Formula & Space group & System & Theory & Volume [Å³/atom] \\
\hline
CH4 & I-43m & at 1.5 GPa & vdW-DF-C09 & 7.0 \\
MgZnS2 & P3m1 & +1.2% biaxial strain in the (0001) plane & PET-OMat-S+D3(BJ) (machine-learned potential) & 21.2 \\
RhCo2Al4 & #166 & - & PBEsol & 13.2 \\
Ti3Se5S & P31m & - & HSE06+D3(BJ) & 19.9 \\
LiS8 & #2 & at p = 6 GPa & rVV10 & 18.4 \\
NbSi3C4 & P3m1 & - & MACE-MPA-0 (machine-learned potential) & 11.5 \\
Sr5N2S2 & #12 & - & PBEsol & 24.4 \\
FrKF2 & #166 & ε_biax = -3.6% in the (0001) plane & r2SCAN+SOC & 22.8 \\
Ru6ZnSi & P4/mmm & - & rMS-RPBEl & 13.3 \\
CdZn3Se3Te & #25 & - & HISS+SOC & 25.5 \\
Pd6CuAg2Zn3 & P-1 & - & PBEsol & 14.4 \\
KAgCdSe2 & P2/c & - & PBEsol & 28.0 \\